Calculated properties

compound, symmetry, system, functional, remark, result
tetragonal GeO2, -, "F-N pair (F_O–N_O), charge +1, spin 1/2, about C2v symmetry, nucleus: O with 3 Ge at 1.81 to 1.91 Å, 2.94 Å from the atom with the most spin, mean of 2 alike", r2SCAN on HSE06 geometries, -, ¹⁷O CQ 7.56 MHz; integrated spin magnetization in the atom's Voronoi volume -0.003 electrons
Os, No. 194, "Ca diffusing by the vacancy mechanism, on Os's site, paired with a vacancy of Os", PBEsol on r2SCAN geometries, the same calculation in r2SCAN missed its lab check on differences between solutes, activation energy of diffusion with equilibrium vacancies 5.73 eV; extrinsic diffusion activation energy (fixed vacancy concentration) 2.25 eV
gaseous AsMe2(OSiMe3), -, name: dimethyl(trimethylsiloxy)arsine, PBE0-D3(BJ)//ωB97X-D3(BJ), not checked against measurements, IP_vert 8.45 eV; first adiabatic ionization energy 7.81 eV
tetragonal BaTiO3, -, Pt incorporated on the Ti sublattice, r2SCAN, the perfect host is probably unstable at 0 K, "minimum Pt–O interatomic distance in charge state 0 2.02 Å; Pt off-site displacement, q = 0 0.14 Å; minimum Pt–O interatomic distance in charge state -1 2.04 Å; Pt off-site displacement, q = -1 0.11 Å; minimum Pt–O interatomic distance in charge state -2 2.03 Å; Pt off-site displacement, q = -2 0.12 Å"
amorphous In-Ga-Zn oxide (In:Ga:Zn = 5:1:6), -, hydroxyl's O at an O vacancy holding two H (charge +2), HSE06 on r2SCAN geometries, such values missed their lab check; a learned potential made the glass; some sites include a lasting rearrangement of the glass, "¹⁷O NMR quadrupolar coupling magnitude abs(C_Q), averaged over 7 sites 4.44 MHz; minimum magnitude of the ¹⁷O quadrupolar coupling constant C_Q over 7 sites 2.72 MHz; max abs(C_Q) of ¹⁷O over 7 sites 6.26 MHz; SD (1σ) of abs(C_Q) for ¹⁷O over 7 sites 1.39 MHz"
clean MgO(100), -, "ordered monolayer of the phosphonic acid C8H19O3P (R-PO(OH)2 → RPO3H* + H*, R = octyl, H* on a surface anion), 3.25 molecules per nm², 2 per cell", r2SCAN+rVV10 on rev-vdW-DF2 geometries, not checked against measurements, energy change per molecule on reaction of the gas with the uncoated surface (negative if energy is released) -3.07 eV
amorphous InGaO_x (In/Ga = 2/1), -, "O atom (bonded to 2 In and 1 Ga; to 3 In and 1 Ga without the defect; 3.56 Å from the defect) at interstitial H (charge -1; as a hydroxyl; nearest metals Ga at 2.4 Å, In at 2.5 Å, In at 2.6 Å, In at 2.6 Å and In at 2.9 Å)", r2SCAN, "not checked against measurements; a learned potential made the glass; it may ionize in a larger cell; metals trap two of the electrons, and in HSE06 such forms are almost never as stable as charge +1; without the cell's charged background, about 0.2 eV higher per unit of positive charge; with the core hole its sign may differ", initial-state chemical shift of the O 1s binding energy from its mean in the defect-free film -0.07 eV; initial-state O 1s core-level binding energy shift relative to the same atom in the defect-free structure -0.05 eV
"(V_O + F) complex near the SiO2/4H-SiC interface, polar faces", -, "3.1 Å into the amorphous SiO2 from interface 1, the Si face, (0001), of 4H-SiC against SiO2", r2SCAN, one site in one model; the same calculation in HSE06 missed its lab check, thermodynamic charge-state transition energy (+1/0) measured from the valence band top of 4H-SiC 2.09 eV; thermodynamic charge-state transition energy (0/-1) measured from the valence band top of 4H-SiC 2.51 eV
Al(acac)(CH3)* = Al(CH3)* + acac* on Ni2Al3(10-11) (Al-terminated), -, acac: acetylacetonate, r2SCAN+rVV10//rev-vdW-DF2, this method puts whole depositions too far uphill, reaction energy for separately adsorbed reactants and products 0.21 eV
interstitial O at the (11-21)[1-100] symmetric tilt grain boundary in hcp Ti, -, "one O atom per 0.25 nm² of boundary, pulled along its normal at 0 K with the lateral lattice held, 36-site bicrystal 5.1 Å across at its narrowest with boundaries 13 Å apart", r2SCAN, "a lower structure of the boundary may exist; the cell's two boundaries interact; the boundary hardly binds this guest, so it's unlikely to reach this coverage; a rearranged structure's, as it gave way in part first, so it may depend much on the loading steps; a magnetic state lies lower at the highest stress", "average of the two in-plane normal stresses at the normal-stress maximum, tension positive 13.7 GPa; shear traction on the boundary plane at the peak normal stress 0.8 GPa"
"Na and In co-doped wurtzite ZnO (8.33% and 8.33% of cation sites, respectively)", -, "stress-free, one quasi-random Zn40Na4In4O48 cell, lowest unconstrained path found for polarization reversal in 48 formula units", PBEsol, not checked against measurements, ferroelectric switching barrier 49.7 meV per formula unit
cubic BN (F-43m) with S on 6.25% of the N sites (5.3×10²¹ cm⁻³), -, "periodic array of neutral dopants, at the undoped r2SCAN lattice, no spin-orbit coupling", r2SCAN, not checked against measurements, "doped-to-undoped band velocity ratio at the Fermi surface, corrected for supercell band folding 0.94; unfolded spectral weight at the Fermi level 91 %; contribution of sulfur orbitals to the band on the Fermi surface (FS) 13 %; contribution of the replaced host atom to the band at the Fermi surface before doping 2.2 %"
the reaction Rh(EtCp)(chd)* + O* → Rh(chd)* + cyclo[C(CH2CH3)CH(O)CHCHCH]* on Rh(100), -, "chd: 1,3-cyclohexadiene", harmonic transition-state theory on rev-vdW-DF2, "this method missed its lab check on barriers; the path may rise further; only an estimate, as no saddle converged", "200 °C forward rate constant per site at unit coverages, log10(k/s⁻¹) 7.1; 300 °C forward rate constant per site at unit coverages, log10(k/s⁻¹) 8.0; 400 °C forward rate constant per site at unit coverages, log10(k/s⁻¹) 8.7; log10 of the reverse rate constant in s⁻¹ at 300 °C, per site at unit coverages -8.0"
Ti2AlC, No. 194, "MAX-phase structure, in tension along [10-10], other stresses relaxed", r2SCAN, -, volumetric strain at a tensile strain of 1% 0.7 %; volumetric strain at a tensile strain of 2.5% 1.6 %; volumetric strain at a tensile strain of 5% 3.3 %; volumetric strain at a tensile strain of 7.5% 5.0 %; volumetric strain at a tensile strain of 10% 6.6 %; volumetric strain at a tensile strain of 12.5% 8.2 %
gas-phase silylation YCp3 + SiH4 → Y(SiH3)Cp2 + CpH, -, -, ωB97X-D3(BJ), -, ΔS of reaction at 1 bar and 298 K 89.2 J/(mol K); zero-point energy correction to the reaction enthalpy -0.1 kJ/mol
Ni(Me-amd)2 adsorbed on Al/Ni-terminated NiAl(110) precovered with 2.4 Me-amd per nm², -, "1.64 nm² cell, Me-amd: N,N'-dimethylacetamidinate", rev-vdW-DF2, an adsorbed state may be short-lived, C–C bond distance in the adsorbate 1.51 Å
AlSb, F-43m, "recoiling Al atom, bonded to 4 Sb, 144-atom cell at 0 K, kicked along [0.27 -0.77 1], 48° from pointing at a bonded neighbour, on a line that passes 1.1 Å from the Al atom 4.2 Å ahead", r2SCAN molecular dynamics, not checked against measurements; from the kinematics of one head-on collision with a free atom, minimum incident Xe ion energy to transfer the threshold displacement energy (any surviving defect) 16.8 eV; threshold electron energy for any lasting knock-on damage 106 keV
single rhodium atom on the (0001) face of rhenium, -, -, PBEsol, the same calculation in r2SCAN+rVV10 missed its lab check on metal adatoms, adsorption energy relative to the free atom (negative = bound) -6.173 eV
hydrolytic cleavage of the silicon–nitrogen bond of the SiCN model compound Si(CH3)2(NH2)-NHSiH3 by H2O in an aqueous medium, -, "3 further explicit waters, in pure water, associative path", B3LYP-D4/C-PCM, "this method missed its lab check; rough, as its top isn't a saddle; ωB97M-V's Si-N barriers are far below those from measured etch rates", ΔG(lower → upper point) at T = 25 °C using the barrier-determining pair from ωB97M-V 86.9 kJ/mol
reaction SiH3N(CH3)2* → N(CH3)2* + SiH3* on Si-terminated IrSi(011) (axes b < a < c) precovered with 3.8 N(CH3)2 per nm², -, 1.57 nm² cell, rev-vdW-DF2, "this method missed its lab check on clean surfaces' barriers; the layer rearranges into a higher form than its reference, and a lower one may exist; only an estimate, as no saddle converged; the clean surface's value is doubtful", "ΔΔE_TS (covered − clean, each vs. gas phase) 1.04 eV"
As-site-doped InAs (F-43m) with 5.6×10²⁰ Cl atoms per cm³ (3.12% of that sublattice), -, "periodic array of neutral dopants, at the undoped r2SCAN+rVV10 lattice, site symmetry mm2, no spin-orbit coupling", TASK on r2SCAN geometries, not checked against measurements; the host is distorted throughout the cell, "VBM energy of the doped crystal relative to the pristine VBM, after alignment at the host cores -0.049 eV; unfolded spectral weight of the valence band maximum 87 %; fraction of the valence band edge state on chlorine 0.7 %; CBM shift upon doping, with host-core alignment 0.235 eV; Bloch character retained by the conduction band edge 73 %; Cl character at the bottom of the conduction band 0.7 %"
monoclinic ZrO2, -, "Ru incorporated on the Zr sublattice, charge -3, spin 1/2, about C1 symmetry, nucleus: Zr with 7 O at 1.98 to 2.30 Å, 3.65 Å from the atom with the most spin", r2SCAN on HSE06 geometries, hardly checked against measurements for such a metal; this charge is never the stable one; the isotropic part is numerically unsure by about 3 MHz; the isotropic part lacks core polarization; in a test radical the isotropic part was over 25% off the all-electron value, a_iso(⁹¹Zr) 2.57 MHz
"HfO2(-111) (monoclinic), bare then modified, O ⟶ 2 Br at 0.8 nm⁻²", -, "recoil ejection of HfBr2 from the surface, kick along the outward normal to the group HfBr2 as a whole with ligands that it shared with its neighbours, which has 5 Hf-O and 3 Br-Hf bonds to the surface and whose Hf lies 1.98 Å below the highest atom, 1.31 nm² cell at 0 K", HSE06 on r2SCAN geometries, not checked against measurements, rigid separation energy of neutral HfBr2 from the surface (no atoms relaxed) 19.50 eV
α-Al2O3, R-3c, "Pt on Al's site, charge 0, spin 1/2, about C1 symmetry, nucleus: O with 3 Al at 1.86 to 2.04 Å and 1 Pt at 2.03 Å, 2.03 Å from the atom with the most spin", HSE06, -, p-projected spin magnetization within the atom's PAW sphere 0.015 electrons